Calculated properties

In2AlP2As (space group I-4m2); PET-OMAD-S+D3(BJ) (machine-learned potential); Hill shear modulus: 30.69 GPa; Hill-averaged Young's modulus: 80.58 GPa; elastic modulus C11: 121.7 GPa; elastic modulus C12: 36.96 GPa; elastic modulus C13: 58.39 GPa; elastic modulus C33: 95.56 GPa